First-principles data

Compound  Space group  System  Method  Result
ZrSn3Se6Te2  P3m1, no. 156  in the ZrPt3Se6Te2 lattice  r²SCAN+rVV10  mean distance to the nearest neighbour 2.705 Å; mean distance from the Sn site to its 6 nearest neighbours 2.734 Å
Lu2ScAlO6  C2/m, no. 12  uniaxial strain ∥ [010]: +3%, transverse dimensions constant  r2SCAN  mean distance to the nearest neighbour 1.992 Å; shortest distance from Lu to its first shell of neighbours 2.168 Å; longest distance from Lu to its first shell of neighbours 2.277 Å
Nb2GeO6  C2/c  on the lattice of Nb2SnO6  r2SCAN  mean distance to the nearest neighbour 1.888 Å; mean distance from the Ge site to its 4 nearest neighbours 2.130 Å
LiB  P63/mmc, no. 194  in the RhB lattice  PBEsol  mean distance to the nearest neighbour 2.117 Å; mean distance from the Li site to its 6 nearest neighbours 2.191 Å